Relaxed structures from a DFT study of an O vacancy near the interface of amorphous La2O3 on amorphous HfO2

They can include metastable forms and reference structures, such as a clean host or a free molecule. Learned potentials proposed many of the starting structures, and made any amorphous part.

A periodic cell (Hf80La72O267, charge +1, net moment 1 μB), relaxed in HSE06:
419
Lattice="11 11 0 -11 11 0 0 0 24.8596" pbc="T T T"
La -9.039 9.144 0.112
La 1.987 9.176 0.115
La 1.181 4.705 0.311
O 4.437 6.164 0.312
Hf -1.335 7.134 0.348
La 1.184 15.675 0.277
O 4.437 17.148 0.312
O -2.713 13.206 0.382
O 8.299 13.185 0.37
Hf -1.339 18.114 0.358
O 0.575 7.408 0.866
La -3.404 10.523 0.89
La 7.6 10.534 0.918
O -10.255 10.843 0.87
O 0.722 10.852 0.879
O 0.583 18.364 0.877
La -6.623 12.945 1.1
La 4.39 12.929 1.108
O -2.159 8.529 1.45
O 0.328 3.023 1.489
La -3.391 4.356 1.472
O 0.321 14.008 1.484
La -3.42 15.381 1.533
O -2.136 19.512 1.471
O -5.09 8.58 1.579
O 5.916 8.585 1.584
O -1.473 5.624 1.698
O -1.492 16.624 1.734
O -8.111 8.551 2.058
O 2.889 8.576 2.065
O -4.97 11.598 2.214
O 6.03 11.593 2.276
O -7.168 14.758 2.398
O 3.772 14.76 2.387
La 4.034 16.956 2.834
La 4.038 5.973 2.869
O -4.617 5.713 3.047
La -10.218 11.77 2.978
La 0.785 11.782 2.988
O -7.724 11.822 3.112
O -4.618 16.732 3.084
La -6.436 9.772 3.207
La 4.577 9.765 3.234
O 3.273 11.816 3.163
La 0.806 7.946 3.331
La 0.796 18.947 3.325
La -3.302 7.706 3.425
O -1.48 11.195 3.44
O 9.521 11.181 3.449
La -3.285 18.701 3.45
O -2.84 3.485 3.545
O -2.844 14.484 3.576
La -0.361 4.254 3.676
O 1.584 5.84 3.661
La -0.363 15.262 3.685
O 1.595 16.869 3.753
La -3.427 12.245 4.002
La 7.588 12.254 4.01
O 1.014 2.57 4.519
O -1.259 7.856 4.458
O -4.415 9.393 4.487
O 6.598 9.373 4.52
O -9.889 9.991 4.467
O 1.108 9.999 4.475
O 1.002 13.575 4.537
La -7.505 13.742 4.537
La 3.483 13.753 4.546
O -1.246 18.846 4.497
O -7.134 8.249 5.017
O 3.894 8.16 4.979
O 4.28 15.942 5.021
O 4.266 4.925 5.052
La -4.41 4.536 5.245
O -5.207 13.252 5.268
O 5.788 13.282 5.269
La -4.422 15.519 5.31
La -1.118 10.077 5.666
La 9.886 10.066 5.68
O -3.682 6.672 5.795
O -3.665 17.655 5.837
O -0.921 4.371 5.855
O -0.902 15.384 5.858
La -8.318 10.455 6.219
La 2.654 10.484 6.22
O 8.429 11.848 6.179
O -2.565 11.868 6.175
La 2.614 17.4 6.318
La 2.626 6.401 6.36
O 0.675 7.595 6.524
La 5.683 8.239 6.534
La -5.319 8.268 6.523
La -1.401 6.55 6.612
O 0.686 18.598 6.591
O -8.145 12.922 6.735
La -1.391 17.549 6.66
O 2.84 12.945 6.762
La 0.539 2.627 6.891
La 0.506 13.663 6.913
O -5.894 10.492 7.13
O 5.072 10.458 7.114
O -10.41 10.873 7.146
O 0.582 10.865 7.162
La 6.55 12.231 7.399
La -4.418 12.252 7.422
O 1.699 4.528 7.64
O -1.851 8.815 7.631
O 1.712 15.544 7.651
O -1.834 19.798 7.688
O 3.029 8.742 7.793
O -7.923 8.776 7.842
O 4.321 5.856 7.908
O -4.556 14.582 7.883
O 4.319 16.864 7.872
O 6.465 14.532 7.971
La 3.945 14.523 8.25
La -7.099 14.506 8.258
La 0.634 8.852 8.502
La 0.669 19.911 8.533
O -1.433 5.977 8.921
O -1.41 16.777 8.932
O -5.108 8.15 9.08
O 5.924 8.152 9.109
O 0.497 2.387 9.299
O 0.319 13.437 9.338
La -6.607 10.049 9.38
La 4.32 9.963 9.354
O 7.42 11.291 9.508
O 4.432 12.355 9.544
La -3.281 4.763 9.582
La -2.948 8.902 9.649
O -3.611 11.184 9.57
O -6.472 12.432 9.557
La -3.379 15.775 9.565
La 8.04 9.046 9.676
La 0.576 4.923 9.889
La 0.655 16.009 9.858
La 4.021 17.724 9.927
La 3.982 6.61 10
O 1.709 7.07 9.962
O 2.062 10.337 9.988
O -8.875 10.366 10.024
O 1.732 18.126 9.98
La -1.355 11.933 10.236
La 9.717 12.031 10.2
O 2.879 4.082 10.346
O 2.855 14.984 10.315
O -0.78 9.583 10.383
O -0.738 20.656 10.376
O -1.854 3.362 10.551
La 2.086 12.479 10.586
O -2.502 13.987 10.58
La -8.871 12.476 10.696
O 5.839 15.051 11.13
O -5.184 15.159 11.155
La 6.075 12.743 11.311
La -4.771 12.848 11.291
O 3.916 8.581 11.53
O -7.08 8.611 11.56
La 1.33 8.78 11.704
O -3.118 5.795 11.812
La 1.343 19.852 11.752
O -2.981 16.697 11.894
O 8.334 12.174 12.12
O 0.073 1.391 12.192
O -3.479 9.312 12.216
O 0.037 12.43 12.159
O 7.647 9.5 12.294
O 3.755 12.634 12.331
O 4.407 16.918 12.274
O -0.186 18.126 12.334
O 0.95 4.651 12.402
O 4.432 5.938 12.362
O -0.209 7.078 12.354
O -2.578 12.022 12.403
O -7.189 12.685 12.357
O 0.892 15.637 12.37
La 3.182 3.959 12.732
La 3.138 14.942 12.67
Hf -4.692 5.098 12.827
La -1.533 14.288 12.839
La -1.448 3.262 12.876
Hf -4.641 16.15 12.873
La -2.323 7.534 13.092
La -2.305 18.636 13.09
O 1.883 10.565 13.219
O -9.016 10.704 13.225
Hf -6.761 7.704 13.313
Hf 4.26 7.759 13.325
O -3.86 14.244 13.348
O 7.159 14.293 13.36
O 2.261 7.442 13.521
Hf -3.233 10.672 13.597
Hf 7.984 10.951 13.594
O -5.061 11.711 13.588
O 6.018 11.782 13.56
O 2.249 18.441 13.553
O -4.786 7.126 13.677
O 6.264 7.197 13.652
Hf 0.771 6.145 13.796
Hf 0.73 17.159 13.79
Hf -7.196 11.4 13.97
Hf 3.613 11.442 14.001
Hf 0.267 11.524 13.965
Hf 0.345 0.576 14.087
O 9.835 9.888 14.108
O -1.245 9.976 14.079
O -6.596 9.468 14.389
O 4.317 9.521 14.401
O 1.765 12.942 14.398
O -1.457 1.527 14.531
O -5.763 15.373 14.498
O 5.147 15.359 14.475
O 1.319 2.235 14.633
O -0.418 4.582 14.72
O -0.406 15.594 14.691
O -0.83 13.031 14.814
O 2.295 15.886 14.824
O 2.39 5.002 14.868
O -3.088 5.844 14.879
O -3.091 16.821 14.851
O -0.662 7.285 15.013
Hf -4.721 13.387 14.975
Hf 6.273 13.406 14.96
O -0.691 18.261 14.989
O 4.272 12.919 15.141
O -6.824 13.011 15.053
O -3.364 8.98 15.367
O -6.58 7.095 15.469
O 4.484 7.09 15.457
O 7.663 8.935 15.452
O -3.319 11.775 15.538
Hf 1.037 14.341 15.595
Hf -4.501 7.083 15.749
O 7.466 11.707 15.665
Hf 6.59 7.101 15.756
Hf 1.111 3.678 15.944
O -8.233 10.883 15.916
Hf -1.261 8.988 16.045
O 2.742 10.859 15.979
Hf -1.264 19.935 16.047
O -3.007 3.226 16.068
Hf 4.112 4.881 16.113
O -0.012 10.916 16.124
O -2.955 14.317 16.086
Hf 4.006 15.782 16.125
Hf -1.553 5.557 16.156
Hf -1.582 16.416 16.183
O -0.002 21.979 16.157
Hf -7.037 9.114 16.381
Hf 3.975 9.107 16.412
O -5.784 11.122 16.45
O 5.142 10.967 16.6
Hf 9.247 12.441 16.637
Hf -1.628 12.47 16.713
O 2.743 14.312 16.766
O 2.893 3.424 16.866
O 0.432 5.666 16.884
O -5.558 14.012 16.862
O 5.375 14.066 16.922
Hf -4.136 10.274 17.008
O 0.267 16.82 16.984
O -2.265 7.269 17.067
Hf 6.857 10.205 17.072
O -2.329 18.169 17.056
O -0.311 2.866 17.166
O -5.11 5.581 17.183
O 2.245 8.36 17.184
O 5.771 8.406 17.245
O -5.218 8.488 17.168
Hf -7.229 12.53 17.152
Hf 3.782 12.492 17.194
O -0.221 13.965 17.171
O -5.065 16.553 17.206
O 2.265 19.391 17.176
O -2.16 10.415 17.424
O 8.855 10.451 17.442
Hf -9.538 10.342 17.539
O 3.363 6.037 17.633
Hf 1.461 10.312 17.561
O 3.319 16.993 17.62
O -0.141 8.928 17.742
O -0.139 19.937 17.736
Hf -3.911 14.656 17.862
Hf 7.097 14.663 17.85
O -2.267 4.918 17.993
O 1.876 12.314 18.083
O -9.144 12.359 18.052
O -2.265 15.853 18.08
O -7.456 10.334 18.239
O -3.113 12.796 18.15
O 7.937 12.827 18.224
Hf 1.45 6.607 18.301
O 3.481 10.256 18.32
Hf 1.415 17.608 18.303
O -0.857 12.062 18.939
O 1.43 4.516 19.014
Hf -6.192 6.252 18.956
Hf 4.861 6.274 18.953
O -4.713 10.295 18.957
O 6.27 10.286 19.023
O 1.47 15.562 19.034
O -6.358 12.696 19.13
Hf 0.692 13.685 19.09
O -0.841 1.022 19.219
Hf 0.58 2.624 19.164
Hf -2.107 6.517 19.194
O 8.491 8.506 19.236
O 4.629 12.665 19.165
Hf -2.089 17.529 19.168
O -2.497 8.5 19.279
Hf -1.128 9.996 19.308
Hf 9.887 9.99 19.347
O -4.163 6.529 19.59
O -0.139 6.946 19.649
O -10.01 10.242 19.563
O 0.912 10.299 19.589
O -4.125 17.512 19.636
O -0.14 17.984 19.706
O 4.497 4.563 19.827
O 4.469 15.562 19.843
Hf -6.47 10.805 19.917
O -3.947 14.294 19.907
O 7.037 14.418 19.858
Hf 4.486 10.768 19.959
O 2.734 6.645 20.083
O 4.811 7.925 20.118
O -6.215 7.969 20.086
Hf -4.31 8.606 20.141
O 2.766 17.647 20.111
Hf 6.712 8.618 20.188
Hf -2.436 12.859 20.218
O -1.054 3.307 20.308
O -0.941 14.241 20.294
Hf 8.455 12.842 20.356
O 1.747 2.616 20.834
Hf 2.424 4.701 20.823
O 8.477 10.725 20.801
O -2.447 10.838 20.772
O 1.789 13.627 20.823
Hf 5.279 13.839 20.79
Hf -5.772 13.87 20.774
Hf 2.456 15.688 20.854
O 3.156 9.641 21.178
O -1.938 5.862 21.288
O -0.667 9.117 21.258
O -7.747 9.729 21.255
O -1.925 16.822 21.29
O -0.623 20.15 21.283
O 5.742 9.933 21.436
O -5.14 10.03 21.39
O 0.649 5.216 21.518
Hf 1.228 9.938 21.49
Hf -9.721 9.957 21.479
O 0.653 16.203 21.521
O -6.72 12.122 21.638
O 6.725 12.683 21.645
O 4.138 12.048 21.675
O -3.446 7.944 21.808
O 7.61 7.929 21.833
Hf -0.19 7.03 21.946
Hf -7.375 7.629 21.858
Hf 3.625 7.651 21.861
Hf -0.166 18.026 21.94
O -7.276 14.538 22.027
O 3.763 14.504 22.042
Hf -0.889 4.036 22.265
O -2.114 13.244 22.292
Hf -0.902 15.045 22.253
O -4.851 15.172 22.319
O 6.138 15.235 22.325
O -1.894 2.192 22.416
O 1.533 8.117 22.438
O 1.571 19.125 22.406
Hf -3.636 5.941 22.521
Hf -2.435 9.58 22.515
Hf -3.62 16.935 22.523
O 3.002 5.859 22.599
Hf 8.604 9.568 22.556
O 2.997 16.839 22.618
O -5.615 6.672 22.7
O 5.406 6.651 22.706
O 1.092 11.447 22.686
O -9.891 11.466 22.666
Hf -8.517 13.048 22.816
Hf 2.505 13.001 22.801
Hf -6.015 10.673 23.096
Hf 5.011 10.706 23.143
O 0.596 14.098 23.342
O 0.656 3.133 23.365
O -2.59 4.391 23.424
O -1.316 8.096 23.375
O -1.252 19.086 23.392
Hf 7.273 13.564 23.5
O -2.572 15.422 23.47
Hf 4.512 4.779 23.632
Hf -3.737 13.621 23.563
Hf 4.522 15.753 23.633
O -0.393 5.761 23.663
O -6.889 8.796 23.67
O 4.123 8.804 23.662
O -0.376 16.742 23.661
O -4.322 9.429 23.845
O 6.708 9.433 23.854
O -1.943 10.769 23.936
O 9.086 10.739 23.995
O -7.61 11.61 24.083
O 3.377 11.569 24.136
O -4.898 11.998 24.056
O 6.074 11.982 24.214
O 3.075 3.412 24.383
O 3.06 14.376 24.368
O -3.577 6.616 24.463
O -3.559 17.635 24.465
La -0.509 1.436 24.576
La -0.505 12.42 24.595
Hf -5.314 7.731 24.668
Hf 5.702 7.743 24.668
O 5.863 14.617 24.788
O -5.141 14.651 24.809

A periodic cell (Hf80La72O267), relaxed in HSE06:
419
Lattice="11 11 0 -11 11 0 0 0 24.8596" pbc="T T T"
La -9.009 9.181 0.108
La 1.972 9.192 0.105
La 1.176 4.696 0.309
O 4.419 6.173 0.307
Hf -1.333 7.136 0.345
La 1.181 15.686 0.29
O 4.433 17.171 0.297
O -2.712 13.18 0.379
O 8.283 13.182 0.366
Hf -1.325 18.135 0.351
O 0.577 7.41 0.864
La 7.585 10.542 0.902
La -3.403 10.552 0.899
O -10.247 10.861 0.874
O 0.731 10.867 0.879
O 0.585 18.412 0.868
La -6.605 12.946 1.11
La 4.393 12.942 1.098
O 0.313 3.02 1.5
La -3.393 4.365 1.464
O -2.154 8.526 1.453
O 0.32 14.024 1.497
La -3.374 15.352 1.46
O -2.152 19.525 1.453
O -5.091 8.6 1.564
O 5.907 8.595 1.574
O -1.472 5.624 1.695
O -1.463 16.627 1.703
O -8.101 8.57 2.062
O 2.886 8.591 2.058
O -4.964 11.603 2.274
O 6.032 11.603 2.272
O -7.195 14.763 2.401
O 3.803 14.77 2.385
La 4.04 5.962 2.839
La 4.039 16.968 2.83
O -4.608 5.725 3.045
La -10.206 11.79 2.979
La 0.795 11.788 2.982
O -4.605 16.716 3.047
O -7.718 11.825 3.144
O 3.28 11.829 3.142
La -6.421 9.778 3.222
La 4.572 9.778 3.224
La 0.813 7.957 3.321
La 0.814 18.959 3.326
La -3.287 7.712 3.421
O 9.534 11.2 3.444
La -3.289 18.707 3.42
O -2.835 3.495 3.538
O -1.464 11.191 3.452
O -2.824 14.492 3.542
La -0.357 4.262 3.677
O 1.592 5.857 3.677
La -0.35 15.268 3.678
O 1.599 16.864 3.707
La -3.396 12.261 4.003
La 7.598 12.262 4.001
O 1.026 2.586 4.528
O -1.248 7.856 4.462
O -4.405 9.374 4.506
O 6.597 9.376 4.506
O -9.887 10.005 4.465
O 1.118 10.004 4.47
O 1.027 13.588 4.526
La 3.505 13.753 4.541
O -1.251 18.858 4.461
La -7.494 13.748 4.55
O 4.285 4.953 5.025
O -7.132 8.242 5.022
O 3.876 8.225 5.012
O 4.287 15.956 5.018
La -4.403 4.542 5.233
La -4.399 15.541 5.226
O -5.185 13.29 5.271
O 5.809 13.29 5.268
La -1.104 10.072 5.677
La 9.893 10.074 5.675
O -3.666 6.661 5.808
O -3.666 17.66 5.806
O -0.911 4.374 5.854
O -0.908 15.379 5.855
La -8.332 10.434 6.22
La 2.668 10.444 6.223
O -2.552 11.863 6.175
O 8.443 11.865 6.172
La 2.635 6.397 6.349
La 2.627 17.394 6.337
O 0.695 7.609 6.534
La -5.305 8.252 6.532
La 5.698 8.254 6.528
O 0.693 18.617 6.53
La -1.382 6.554 6.617
La -1.383 17.558 6.618
O -8.133 12.928 6.741
O 2.868 12.933 6.737
La 0.553 2.634 6.898
La 0.551 13.639 6.897
O -5.921 10.466 7.125
O 5.079 10.467 7.123
O -10.406 10.849 7.157
O 0.597 10.848 7.16
La -4.427 12.237 7.403
La 6.571 12.239 7.402
O 1.71 4.532 7.648
O 1.709 15.534 7.647
O -1.854 8.812 7.656
O -1.857 19.814 7.654
O -7.948 8.718 7.84
O 3.054 8.718 7.832
O 4.319 5.838 7.908
O 4.318 16.841 7.897
O -4.541 14.505 8.028
O 6.46 14.512 8.013
La -7.077 14.501 8.288
La 3.922 14.505 8.283
La 0.65 8.849 8.531
La 0.648 19.851 8.53
O -1.377 5.94 8.903
O -1.381 16.943 8.903
O -5.083 8.162 9.088
O 5.918 8.162 9.089
O 0.499 2.373 9.309
O 0.498 13.372 9.305
La -6.651 9.979 9.364
La 4.351 9.976 9.362
O -3.562 11.273 9.511
O 7.435 11.273 9.51
La -3.275 4.803 9.582
O -6.551 12.364 9.586
O 4.449 12.364 9.581
La -3.277 15.803 9.587
La -2.945 8.997 9.663
La 8.055 8.996 9.665
La 0.578 4.921 9.889
La 0.572 15.922 9.891
La 3.967 6.647 9.975
O 1.699 7.095 10.008
O -8.909 10.327 10.018
O 2.095 10.323 10.017
La 3.961 17.652 9.964
O 1.692 18.095 10.007
La -1.288 12.017 10.197
La 9.711 12.017 10.196
O 2.886 4.057 10.365
O -0.755 9.645 10.368
O 2.88 15.053 10.362
O -0.757 20.646 10.367
O -1.869 3.37 10.562
O -1.864 14.373 10.56
La -8.869 12.439 10.699
La 2.134 12.44 10.691
O -5.113 15.09 11.144
O 5.886 15.091 11.132
La -4.89 12.792 11.3
La 6.11 12.792 11.299
O -7.085 8.59 11.553
O 3.921 8.59 11.56
O -3.148 5.928 11.761
La 1.319 8.848 11.756
O -3.144 16.924 11.768
La 1.315 19.848 11.755
O -2.659 12.192 12.131
O 8.339 12.188 12.128
O 0.08 1.356 12.204
O 0.082 12.36 12.203
O 4.423 5.909 12.325
O -3.352 9.54 12.318
O 7.648 9.535 12.32
O 4.418 16.909 12.317
O 0.915 4.667 12.398
O -0.221 7.137 12.369
O -7.171 12.679 12.378
O 3.826 12.678 12.377
O 0.908 15.669 12.4
O -0.224 18.138 12.37
La 3.139 3.954 12.746
La 3.131 14.954 12.742
Hf -4.645 5.147 12.822
Hf -4.64 16.148 12.833
La -1.404 3.245 12.877
La -1.401 14.248 12.876
La -2.341 7.675 13.101
La -2.342 18.67 13.11
O -8.979 10.716 13.22
O 2.019 10.712 13.224
Hf -6.77 7.71 13.314
Hf 4.236 7.711 13.323
O -3.805 14.316 13.366
O 7.191 14.316 13.355
O 2.232 7.469 13.55
O 2.228 18.471 13.549
Hf -2.974 10.979 13.614
Hf 8.026 10.976 13.613
O -4.989 11.776 13.589
O 6.011 11.773 13.584
O -4.776 7.191 13.67
O 6.227 7.19 13.681
Hf 0.729 6.171 13.797
Hf 0.721 17.175 13.804
Hf -7.151 11.383 13.996
Hf 3.846 11.379 13.993
Hf 0.391 0.577 14.115
O -1.152 9.89 14.117
O 9.846 9.884 14.125
Hf 0.389 11.581 14.113
O -6.607 9.447 14.412
O 4.397 9.447 14.42
O -1.434 1.515 14.535
O -1.428 12.526 14.545
O -5.799 15.373 14.477
O 5.196 15.368 14.468
O 1.322 2.267 14.613
O 1.333 13.266 14.612
O -0.42 4.572 14.716
O -0.422 15.569 14.717
O -3.106 5.847 14.849
O 2.375 5.018 14.868
O 2.371 16.024 14.865
O -3.105 16.842 14.854
O -0.689 7.247 15.029
Hf -4.723 13.461 14.962
Hf 6.278 13.456 14.955
O -0.694 18.244 15.031
O -6.807 12.984 15.086
O 4.196 12.973 15.089
O -3.352 8.951 15.439
O -6.559 7.055 15.463
O 4.445 7.056 15.475
O 7.651 8.94 15.461
Hf -4.464 7.117 15.74
O 7.476 11.75 15.659
O -3.518 11.764 15.658
Hf 6.54 7.11 15.754
O -8.286 10.874 15.91
O 2.718 10.868 15.914
Hf 1.118 14.7 15.945
Hf 1.112 3.699 15.951
O -2.956 3.285 16.059
Hf 4.105 4.885 16.117
Hf -1.594 5.487 16.146
Hf -1.28 8.949 16.063
O -2.96 14.316 16.081
Hf 4.106 15.892 16.109
Hf -1.282 19.934 16.066
O -0.021 11.003 16.177
O 10.978 11.007 16.182
Hf -1.612 16.441 16.162
Hf -7.062 9.103 16.404
Hf 3.943 9.102 16.415
O -5.885 11.01 16.49
O 5.118 11.004 16.508
Hf -1.726 12.443 16.668
Hf 9.268 12.441 16.65
O 2.891 3.42 16.86
O 0.406 5.652 16.893
O -5.561 14.026 16.877
O 5.448 14.023 16.872
O 2.898 14.426 16.854
O 0.393 16.653 16.895
Hf -4.174 10.244 17.021
Hf 6.83 10.24 17.04
O -2.28 7.216 17.069
O -2.284 18.186 17.077
O -0.309 2.878 17.164
O -5.083 5.574 17.19
O -5.257 8.444 17.199
O 2.223 8.372 17.192
O 5.747 8.441 17.217
Hf -7.233 12.521 17.173
Hf 3.771 12.523 17.171
O -0.316 13.901 17.153
O -5.079 16.568 17.202
O 2.219 19.374 17.178
O -2.181 10.431 17.423
O 8.827 10.444 17.435
O 3.344 6.027 17.642
Hf -9.557 10.344 17.555
Hf 1.444 10.348 17.557
O 3.338 17.037 17.633
O -0.155 8.954 17.745
O -0.158 19.944 17.744
Hf -3.905 14.647 17.883
Hf 7.113 14.655 17.857
O -2.252 4.894 18.024
O 1.854 12.373 18.043
O -9.145 12.365 18.06
O -2.264 15.874 18.06
O -3.112 12.809 18.192
O 7.92 12.821 18.21
Hf 1.436 6.588 18.307
O -7.513 10.302 18.262
O 3.48 10.306 18.274
Hf 1.426 17.593 18.302
O 1.429 4.505 19.017
Hf -6.171 6.246 18.962
Hf 4.836 6.248 18.975
O -4.744 10.28 18.974
O 6.245 10.299 18.99
O 1.423 15.509 19.01
O -0.887 12.044 19.078
O -6.362 12.671 19.141
O 4.621 12.681 19.144
O -0.875 1.039 19.165
Hf 0.577 2.625 19.168
Hf -2.109 6.519 19.187
O 8.473 8.505 19.242
Hf 0.582 13.627 19.157
Hf -2.116 17.523 19.187
O -2.514 8.499 19.252
Hf -1.148 10.01 19.327
Hf 9.856 10.004 19.338
O -4.153 6.514 19.615
O -10.065 10.283 19.572
O 0.925 10.311 19.578
O -4.151 17.516 19.628
O -0.141 6.945 19.651
O -0.148 17.948 19.657
O 4.451 15.556 19.837
O 4.482 4.562 19.866
Hf -6.509 10.774 19.929
Hf 4.47 10.786 19.944
O -3.974 14.353 19.905
O 7.03 14.417 19.861
O 2.721 6.635 20.088
O -6.218 7.928 20.09
O 4.788 7.927 20.106
O 2.713 17.638 20.085
Hf -4.313 8.606 20.155
Hf 6.684 8.622 20.166
O -1.058 3.298 20.313
Hf -2.563 12.848 20.329
O -1.041 14.271 20.319
Hf 8.444 12.852 20.356
O 1.727 2.613 20.848
Hf 2.441 4.675 20.83
O 8.478 10.743 20.799
O -2.522 10.767 20.794
O 1.729 13.61 20.835
Hf -5.751 13.804 20.818
Hf 5.264 13.842 20.79
Hf 2.432 15.677 20.826
O 3.155 9.644 21.159
O -7.829 9.66 21.164
O -1.933 5.855 21.29
O -0.659 9.118 21.251
O -1.936 16.847 21.298
O -0.65 20.117 21.26
O -5.239 9.948 21.399
O 5.736 9.956 21.41
O 0.651 5.206 21.515
Hf -9.76 9.944 21.481
Hf 1.227 9.941 21.481
O 0.639 16.196 21.512
O -6.828 12.069 21.637
O 6.711 12.686 21.644
O 4.124 12.056 21.656
O -3.43 7.936 21.81
O 7.568 7.939 21.817
Hf -0.183 7.02 21.938
Hf 3.611 7.644 21.854
Hf -7.382 7.65 21.851
Hf -0.174 18.017 21.939
O -7.268 14.501 22.049
O 3.732 14.502 22.028
Hf -0.889 4.036 22.269
Hf -0.909 15.036 22.264
O -4.867 15.213 22.33
O 6.119 15.239 22.313
O -1.908 2.193 22.414
O 1.538 8.118 22.431
O -2.026 13.206 22.374
O 1.547 19.122 22.429
Hf -3.639 5.943 22.512
Hf -2.434 9.571 22.54
Hf 8.58 9.562 22.545
Hf -3.638 16.943 22.524
O 2.997 5.842 22.59
O 2.997 16.844 22.585
O -5.616 6.683 22.696
O 5.385 6.673 22.708
O -9.895 11.44 22.693
O 1.093 11.441 22.687
Hf -8.525 13.029 22.831
Hf 2.482 13.011 22.811
Hf -5.969 10.746 23.107
Hf 5 10.714 23.125
O 0.641 3.12 23.374
O -2.601 4.392 23.422
O -1.297 8.077 23.368
O 0.612 14.113 23.357
O -1.29 19.072 23.372
Hf -3.774 13.601 23.494
Hf 7.261 13.571 23.495
O -2.591 15.409 23.454
Hf 4.504 4.772 23.634
O -6.876 8.835 23.642
Hf 4.509 15.771 23.62
O -0.388 5.746 23.665
O 4.111 8.822 23.652
O -0.377 16.749 23.663
O -4.289 9.448 23.831
O 6.695 9.44 23.838
O -1.899 10.723 23.977
O 9.083 10.728 23.983
O -7.599 11.613 24.109
O 3.375 11.586 24.125
O -4.907 11.994 24.208
O 6.063 11.985 24.206
O 3.061 3.409 24.396
O 3.062 14.395 24.372
O -3.578 6.626 24.454
O -3.579 17.631 24.465
La -0.523 1.43 24.582
Hf -5.311 7.755 24.646
La -0.536 12.438 24.589
Hf 5.684 7.747 24.657
O -5.155 14.644 24.801
O 5.86 14.631 24.776
